Simulation summary

crystal  symmetry  case  measured  method  remark  result
Au2In intermetallic  I4/mcm  (101) slab, 13.6 Å thick  -  HSE06  -  calculated electronic band gap 0.00 eV
Pd2Au3Sn2 intermetallic  C2/m  (010) slab, 7.0 Å thick  -  GGA-PBEsol  doubtful  density of states N(E) averaged over approximately EF ± 0.2 eV 0.419 states/eV per atom
Ti2Pt2CoCu3 intermetallic  Pm  -  -  HSE12s  -  density of states N(E) averaged over approximately EF ± 0.4 eV 0.283 states/eV per atom
ZrB2  P-3m1  Sc substituting for Zr, 1 in 18  -  HSE06  -  density of states N(E) averaged over approximately EF ± 0.4 eV 0.065 states/eV per atom
titanium vanadium sulfide (TiV5S6)  P-31m  -  -  PET-OMat-S (machine-learned potential)  -  Debye temperature derived from elastic moduli 646.7 K
Mg2AuAg intermetallic  Fm-3m  (110) slab, 13.8 Å thick  -  GGA-PBEsol  -  surface energy γ 1.00 J m⁻²
NaIO3(100)  Pnma  12.8 Å thick  -  LDA  -  ionization energy 6.95 eV
TaSi7C8  R3m  -  -  PET-OMAD-S (machine-learned potential)  -  c44 60.78 GPa; νH 0.273
ZrVCN  R-3m  -  -  HSE06  doubtful: it includes the strain energy of another functional's geometry  formation energy -1.02 eV atom⁻¹
calcium platinum silicide (Ca3Pt4Si2)  C2/m  (010) slab, 4.2 Å thick  -  r2SCAN+SOC  -  surface energy γ 1.13 J m⁻²
SnHgCu2S2Se2  C2  -  -  HSE06  -  calculated largest energy gap near the Fermi level 0.633 eV; calculated gap between the highest occupied and lowest unoccupied levels 0.633 eV
HP-SnPdLa(10-10)  -  19.7 Å thick  -  HISS  doubtful: it includes the strain energy of another functional's geometry  surface energy γ 1.14 J m⁻²
Ga4AlN2As3  R3m  neutral N vacancy (next to 4 Ga), 30-atom cell  -  r2SCAN+D3(BJ)  -  density of states N(E) averaged over approximately EF ± 0.4 eV 0.185 states/eV per atom
barium scandium oxide (Ba2Sc2O5)  Pbam  phosphorus atom occupying an oxygen lattice site (P_O) (site 2 of 3), 1/20 substitution  -  GGA-PBEsol  -  energy of substitution 6.50 eV
CrIr5  Amm2  neutral Cr-on-Ir antisite (site 1 of 5), 36-atom cell  -  mBEEF  -  density of states N(E) averaged over approximately EF ± 0.4 eV 0.881 states/eV per atom
lead sulfide (PbS2)  -  (010)-cut slab, thickness ~10 Å, Sn replacing the outermost Pb atoms  -  N12-SX  -  calculated electronic band gap 1.14 eV
Mn3Ni2  P4/mmm  (110) surface, 7.8 Å film  -  HSEsol  -  net magnetization 2.86 Bohr magnetons per atom
V3Cr2Al2 intermetallic  R-3m  (11-20) slab, 10.5 Å thick  -  GGA-PBEsol  -  electron work function 4.60 eV
zirconium platinum germanide (ZrPt7Ge2)  Fmmm  copper atom occupying a platinum lattice site (Cu_Pt) (10-fold site), 1/21 substitution  -  GGA-PBEsol  -  density of states N(E) averaged over approximately EF ± 0.4 eV 0.303 states/eV per atom
NaCl-type BaPo  -  -  -  GGA-PBEsol  -  bulk modulus B0 29 GPa
Hf2ZrNi intermetallic  P4/mmm  palladium atom occupying a nickel lattice site (Pd_Ni), 1/8 substitution  -  r²SCAN  -  cell length a 3.201 Å; lattice constant c 7.500 Å; mean dopant–neighbour distance over the 8 closest atoms 2.810 Å; ΔV_atom/V_atom 0.819 %
Zn3Cd3S4Se2  C2  -  -  HSE06  -  calculated direct gap Eg,dir 2.246 eV
Ni2GeO4  Fd-3m  -  ordered moment 2.2 μB (cubic, for Ni, 4.2 K)  r2SCANh  -  calculated largest energy gap near the Fermi level 3.348 eV; calculated gap between the highest occupied and lowest unoccupied levels 3.348 eV; largest on-site spin moment 1.703 μ_B
calcium copper germanide (CaCu2Ge)  P6_3/mmc  -  -  GGA-PBEsol  -  cell volume per atom 18.0 Å^3/atom